Task: estimate the r2SCAN+rVV10//rev-vdW-DF2 result for the reaction Al(EtCp)Cl2* → Al(EtCp)Cl* + Cl* on Al/Co-terminated CoAl(110) (remark: the same calculation in rev-vdW-DF2 missed its lab check; the slab's lower magnetic state isn't used).
Answer: activation barrier from the adsorbed reactant 0.09 eV and energy of the transition state relative to the gas-phase reactant -3.58 eV

Q: What does RPBE//rev-vdW-DF2 give for the decomposition of surface-bound CH₃CH₂OH to surface-bound CH₃CHOH and hydrogen adatom on Mo(110)?
A: The activation barrier from the adsorbed reactant is 0.78 eV and the energy of the transition state relative to the gas-phase reactant is 0.65 eV.

Q: What does r2SCAN+rVV10//rev-vdW-DF2 give for the reaction CH3CH2OH* → CH3CH2O* + H* on Ru(0001) precovered with 1.9 (Cp) per nm² (1.59 nm² cell) (remark: the same calculation in rev-vdW-DF2 missed its lab check on clean surfaces' barriers)?
A: The activation barrier from the adsorbed reactant is 0.57 eV and the reverse activation barrier from the separately adsorbed products is 1.31 eV.

Q: What does RPBE//rev-vdW-DF2 give for the reaction AlH2I* → AlHI* + H* on Al-terminated Al3Ta(110) (remark: the top lies below the separated reactants or products)?
A: The activation barrier from the adsorbed reactant is 0.57 eV and the energy of the transition state relative to the gas-phase reactant is -1.15 eV.

Q: What does rev-vdW-DF2 give for the decomposition of surface-bound Al(CH₃)F₂ to surface-bound Al(CH₃)F and fluorine adatom on Rh(111) (remark: this method missed its lab check; the saddle has no imaginary mode on a rigid slab)?
A: The activation barrier from the adsorbed reactant is 1.14 eV and the energy of the transition state relative to the gas-phase reactant is -0.04 eV.

Task: estimate the rev-vdW-DF2 result for the reaction Mo(NH3)(CO)3* → Mo(NH3)(CO)2* + CO* on Mo/N-terminated β-Mo2N(001) (remark: this method missed its lab check; only an estimate, as no saddle converged).
Answer: activation barrier from the adsorbed reactant 0.24 eV

Q: What does r2SCAN+rVV10//rev-vdW-DF2 give for the reaction cyclo[CH2CH2CHCHCH]* → CpH* + H* on Si-terminated MnP-type RhSi(011) (axes b < a < c) (remark: the same calculation in rev-vdW-DF2 missed its lab check)?
A: The activation barrier from the adsorbed reactant is 0.96 eV.

Q: What does rev-vdW-DF2 give for CH₃_ads → CH₂_ads + H_ads on aluminum-terminated RuAl(100) (remark: this method missed its lab check)?
A: The activation barrier from the adsorbed reactant is 1.94 eV.

Task: estimate the RPBE//rev-vdW-DF2 result for the dissociation step *Al(CH3)Cl2 → *AlCl2 + *CH3 on the Al-terminated (001) facet of theta-phase CuAl2.
Answer: activation barrier from the adsorbed reactant 0.85 eV and energy of the transition state relative to the gas-phase reactant -0.09 eV

Task: estimate the rev-vdW-DF2 result for WOCl_ads → WO_ads + Cl_ads on silicon-terminated tetragonal WSi₂(112) (remark: this method missed its lab check).
Answer: activation barrier from the adsorbed reactant 0.54 eV

Q: What does optB88-vdW//rev-vdW-DF2 give for the formation of CH₃* and SiI₃* from SiI₃CH₃* on (021)-oriented C49-TiSi₂ with silicon termination (axis convention a < c < b) (remark: the same calculation in rev-vdW-DF2 missed its lab check; a lower path, on which other bonds change too, may exist; only an estimate, as no saddle converged)?
A: The activation barrier from the adsorbed reactant is 0.67 eV and the energy of the transition state relative to the gas-phase reactant is 0.01 eV.

Task: estimate the rev-vdW-DF2 result for SiHBr₃_ads → SiBr₃_ads + H_ads on silicon-terminated TaSi₂(101̄2) (remark: this method missed its lab check; the saddle is mainly another motion than the bond's breaking).
Answer: activation barrier from the adsorbed reactant 0.08 eV and energy of the transition state relative to the gas-phase reactant -0.42 eV

Task: estimate the optB88-vdW//rev-vdW-DF2 result for the reaction NBN* → BN* + N* on Ir(111) (remark: the same calculation in rev-vdW-DF2 missed its lab check).
Answer: activation barrier from the adsorbed reactant 0.98 eV

Task: estimate the r2SCAN+rVV10//rev-vdW-DF2 result for the SiCH₃* → CH₃* + Si* step on the Ni-terminated δ-Ni₂Si(100) slab (axes b < a < c) (remark: the same calculation in rev-vdW-DF2 missed its lab check; the surface itself rearranges).
Answer: activation barrier from the adsorbed reactant 1.13 eV

Q: What does r2SCAN+rVV10//rev-vdW-DF2 give for the reaction CH2CC* → CH2C* + C* on Al-terminated Al3Ti(110) (remark: the same calculation in rev-vdW-DF2 missed its lab check; the saddle has no imaginary mode on a rigid slab)?
A: The activation barrier from the adsorbed reactant is 1.11 eV.

Q: What does r2SCAN+rVV10//rev-vdW-DF2 give for the surface reaction Si₂H₆(a) → SiH₃SiH₂(a) + H(a) on the Si termination of CoSi₂(111) in the presence of 16.1 preadsorbed Si atoms per nm² (in-plane cell area 1.12 nm²) (remark: the same calculation in rev-vdW-DF2 missed its lab check on clean surfaces' barriers)?
A: The activation barrier from the adsorbed reactant is 0.49 eV, the reverse activation barrier from the separately adsorbed products is 1.66 eV and the energy of the transition state relative to the gas-phase reactant is 0.15 eV.

Task: estimate the rev-vdW-DF2 result for the elementary step AlCl₃* → AlCl₂* + Cl* at the Al/Rh-terminated (110) surface of RhAl (remark: this method missed its lab check; it probably has a faster way to split; the top lies below the separated reactants or products).
Answer: activation barrier from the adsorbed reactant -0.01 eV and energy of the transition state relative to the gas-phase reactant -1.95 eV

Q: What does r2SCAN+rVV10//rev-vdW-DF2 give for splitting of chemisorbed SiFI3 into adsorbed SiI3 and a fluorine adatom on Si-terminated MoSi2(112) with the tetragonal structure (remark: the same calculation in rev-vdW-DF2 missed its lab check; an adsorbate has partly split; the path may rise further; a lower path, on which other bonds change too, may exist; the barrier may be far too high, as the path may not begin at the reactant's lowest pose; only an estimate, as no saddle converged)?
A: The activation barrier from the adsorbed reactant is 1.89 eV.

Q: What does RPBE//rev-vdW-DF2 give for the elementary step Al(CH₃)I* → AlI* + CH₃* on Al-terminated γ-phase TiAl(110)?
A: The activation barrier from the adsorbed reactant is 0.42 eV.

Task: estimate the rev-vdW-DF2 result for TaNI₄* → TaNI₃* + I* on the N-terminated ε-TaN(101̄1) surface (remark: this method missed its lab check).
Answer: activation barrier from the adsorbed reactant 0.01 eV

Task: estimate the RPBE//rev-vdW-DF2 result for the reaction Ti(NH2)Cl* → TiCl* + NH2* on N/Ti-terminated TiN(100).
Answer: activation barrier from the adsorbed reactant 2.01 eV

Q: What does optB88-vdW//rev-vdW-DF2 give for the TiSi(210) surface reaction SiCl₄* → SiCl₃* + Cl* (Si-terminated slab, cell edges b < c < a) (remark: the same calculation in rev-vdW-DF2 missed its lab check)?
A: The activation barrier from the adsorbed reactant is 0.35 eV and the energy of the transition state relative to the gas-phase reactant is -0.31 eV.

Task: estimate the rev-vdW-DF2 result for the decomposition of surface-bound CHC(O)CF₂O to surface-bound CHC(O)CFO and fluorine adatom on Cu(111) (remark: this method missed its lab check).
Answer: activation barrier from the adsorbed reactant 0.15 eV